Computed values

LAK on r²SCAN geometries gives an O atom (bonded to 2 In, 1 Ga and 1 Zn at 1.88 to 2.29 Å) in low-density amorphous InGaZnO$_4$ (5.24 g/cm³) (sample 2, generated by quenching, no defect introduced) (remark: such values missed their lab check; a learned potential made the glass; the sign means little, as η is near 1) a quadrupole coupling C_Q of ¹⁷O of -2.69 MHz.